Computed values

Crystal  System  Method  Remark  IR intensity per cell with the field normal to the surface [km/mol]
(110)-oriented silicon with hydrogen surface termination outside the reaction site  band of the rock of SiH2 bonded to Cl and Si (mixed with the motion of the slab's own bonds; Si-Cl stretch of Cl bonded to Si; one mode per cell) at the reacting site after the step SiH2Cl2(g) → SiH2Cl* + Cl* (at two bonded surface atoms (bare Si and bare Si)), 1.3 nm² cell  PBEsol  not checked against measurements; the product may have lower forms  0.4
α-cristobalite SiO2(101) surface with 4.9 single silanol groups per nm²  band of the Mo-O stretch of O bonded to Mo (one mode per cell) at the reacting site after the step O-H* + MoOCl4 → O-MoOCl3* + HCl, 1.6 nm² cell  PBEsol  not checked against measurements; the product may have lower forms  11